{"formula": "delta-Ni2Al3", "sg": "P-3m1, no. 164", "xc": "r2SCAN, from the Fermi surface", "average plasma frequency ωp [eV]": 5.36}
{"formula": "Cu15Al4Ge", "sg": "P4/mmm", "xc": "r2SCAN, from the Fermi surface", "average plasma frequency ωp [eV]": 7.49}
{"formula": "Mn4Co3", "sg": "I4/mmm, no. 139", "xc": "r2SCAN, from the Fermi surface", "average plasma frequency ωp [eV]": 2.01}
{"formula": "U2ScNi9", "sg": "R3m, no. 160", "xc": "r2SCAN, from the Fermi surface", "average plasma frequency ωp [eV]": 1.05}
{"formula": "LiHf2Al3", "sg": "R-3m, no. 166", "xc": "r2SCAN, from the Fermi surface", "average plasma frequency ωp [eV]": 2.93}
{"formula": "ThCu5Al7", "sg": "Imm2, no. 44", "xc": "r2SCAN, from the Fermi surface", "average plasma frequency ωp [eV]": 3.86}
{"formula": "LaMgAl4", "sg": "F-43m", "xc": "r2SCAN, from the Fermi surface", "average plasma frequency ωp [eV]": 3.88}
{"formula": "Fe3Ir13", "sg": "Im-3m, no. 229", "xc": "r2SCAN, from the Fermi surface", "average plasma frequency ωp [eV]": 4.54}
{"formula": "Tb2ZrAl9", "sg": "P4/mmm, no. 123", "xc": "r2SCAN, from the Fermi surface", "average plasma frequency ωp [eV]": 5.26}
{"formula": "ZrIrSn", "sg": "P-62m", "xc": "r2SCAN, from the Fermi surface", "average plasma frequency ωp [eV]": 2.82}
{"formula": "Heusler Co2NbGa", "xc": "r2SCAN, from the Fermi surface", "average plasma frequency ωp [eV]": 3.07}
{"formula": "MgNiAl4", "sg": "Pmma, no. 51", "xc": "r2SCAN, from the Fermi surface", "average plasma frequency ωp [eV]": 5.05}
{"formula": "U2Al", "sg": "C2/m, no. 12", "xc": "r2SCAN, from the Fermi surface", "average plasma frequency ωp [eV]": 2.89}
{"formula": "Mn3Al5", "sg": "I4/mmm, no. 139", "xc": "r2SCAN, from the Fermi surface", "average plasma frequency ωp [eV]": 3.49}
{"formula": "MoIr3", "sg": "Pm-3m", "xc": "r2SCAN, from the Fermi surface", "average plasma frequency ωp [eV]": 6.54}
{"formula": "Mn5Co6Ga", "sg": "Cmmm", "xc": "r2SCAN, from the Fermi surface", "average plasma frequency ωp [eV]": 2.84}